{"compound": "TiN (titanium mononitride)", "space_group": "Fm-3m, cubic", "system": "Ti-site Zn, chemical-potential range limited by precipitation of the pure elements or by vacancies forming spontaneously, without other compounds as competing phases", "method": "RPBE on r2SCAN geometries", "remark": "not checked against measurements", "E_sol(Zn), Ti-rich, μ_Zn = E_bulk(Zn) [eV]": 2.91, "E_sol(Zn), N-rich, μ_Zn = E_bulk(Zn) [eV]": 1.14}
{"compound": "individual Co atom on an uncovered AlN(10-10) substrate", "method": "PBEsol", "remark": "the same calculation in r2SCAN+rVV10 missed its lab check on metal adatoms; functionals disagree on its spin", "adatom adsorption energy, E_ads = E(slab+atom) − E(slab) − E(atom) [eV]": -3.312}
{"compound": "gaseous [WH5]2", "method": "PBE0-D3(BJ)", "μ [D]": 0.61, "energy of the highest-lying occupied molecular orbital [eV]": -7.54, "calculated HOMO–LUMO gap [eV]": 4.62, "zero-point vibrational energy [kJ/mol]": 201.3, "standard molar entropy at 298 K [J/(mol K)]": 336, "calculated harmonic wavenumber of the strongest IR absorption band [cm⁻¹]": 2028}
{"compound": "hydrogenated amorphous silicon, with 10% H (modelled as H12Si108)", "system": "one H2 molecule", "method": "rev-vdW-DF2 on r2SCAN+rVV10 geometries", "remark": "not checked against measurements; a learned potential made the glass; for the intact gas, which may also react with the glass; in some cells the gas only turns or shifts at the saddle, or the barrier is only a lower bound for its path", "median permeation barrier over 5 cells (highest point on the lowest-barrier path through the glass, relative to the free gas) [eV]": 1.29, "median diffusion activation energy E_D (5 cells, maximum along the most favourable pathway through the glass, measured from the most stable site) [eV]": 1.14}
{"compound": "dissociative electron attachment to gas-phase SbCl2Br yielding Cl⁻ and SbClBr", "method": "B2GP-PLYP-D3(BJ)//ωB97X-D3(BJ)", "remark": "not checked against measurements", "0 K thermochemical threshold energy [eV]": -0.23}
{"compound": "bare ruthenium(0001)", "system": "reaction [C7H5O]* + HfCp(NMe2)3 → NMe2* + [C7H5O]Hf(C5H5)(NMe2)2* (HfCp(NMe2)3 = (cyclopentadienyl)tris(dimethylamido)hafnium) at a full inhibitor layer of benzaldehyde (bound by benzaldehyde → C7H5O* + ½ H2; 2.5 per nm²), less one molecule per cell,, A = 1.57 nm² per cell", "method": "r2SCAN+rVV10", "remark": "an unconfirmed saddle", "reacting Hf–O bond distance at the saddle point [Å]": 2.63, "reacting Hf–N bond distance at the saddle point [Å]": 2.30, "reacting N–Ru bond distance at the saddle point [Å]": 2.79}
{"compound": "polar orthorhombic (Pca21) HfO2 with Sr on 9.38% of the cation sites and compensating vacancies on 4.69% of the O sites", "system": "σ = 0, Hf29Sr3O61 SQS (one configuration), monodomain, direction 1 = longest axis, direction 3 = +P defined from the fluorite structure", "method": "HSE06", "remark": "not checked against measurements; the polar phase is strongly distorted; functionals disagree widely", "e33 [C/m2]": -1.77}
{"compound": "CH3N(C)CH2CO adsorbate on Ni(111)", "method": "r2SCAN+rVV10//rev-vdW-DF2", "remark": "the same calculation in rev-vdW-DF2 missed its lab check", "formation energy referenced to gas-phase CH4, NH3, H2O and H2 [eV]": 5.18}
{"compound": "a-In-Ga-Zn-O (In:Ga:Zn = 3:1:2) containing an H_i defect", "system": "q = -1, H attached to an O that binds In at 2.14 Å and 2.17 Å, with the second-nearest O 1.7 Å from H", "method": "r2SCAN", "remark": "a learned potential made the glass; this method's wavenumbers just missed their lab check", "calculated harmonic O-H stretch frequency [cm⁻¹]": 3136, "length of the O–H bond [Å]": 0.992, "QTAIM charge of H [e]": 0.61}
{"compound": "freestanding GaN thin film with (11-20) orientation and 10 cation layers derived from the wurtzite structure (P63mc)", "system": "surface loading of 3 HF for every 29 Å² of each face", "method": "r2SCAN+rVV10", "remark": "not checked against measurements; some molecules are loosely bound and turn easily; sensitive to the arrangement of H", "size of the vacuum-level shift from one face to the other [eV]": 1.27, "IP − IP_bare (each from the bulk valence band edge and averaged over both faces) [eV]": 1.05}
{"compound": "atomic H adsorbed on Pt(111), with a quarter layer of O in fcc hollows (2×2)", "system": "at an adsorbate coverage of 0.94 per square nanometre", "method": "vdW-DF2", "d_min(H_ads-Pt_surf) [Å]": 1.57}
{"compound": "a-In–Ga–Zn–O with cation ratio In:Ga:Zn = 5:1:6", "system": "Zn atom (bonded to 4 O; 3.77 Å from the defect) at an O vacancy holding one H (charge -1; as H on metal; the missing O was bonded to 1 In, 1 Ga and 1 Zn; nearest metals Ga at 1.6 Å, In at 2.2 Å, Zn at 2.9 Å, In at 3.3 Å and In at 3.5 Å)", "method": "LAK on r2SCAN geometries", "remark": "such values missed their lab check; a learned potential made the glass; it may ionize in a larger cell; metals trap two of the electrons, and in HSE06 such forms are almost never as stable as charge +1; the sign means little, as η is near 1", "⁶⁷Zn quadrupolar coupling constant C_Q [MHz]": 19.2}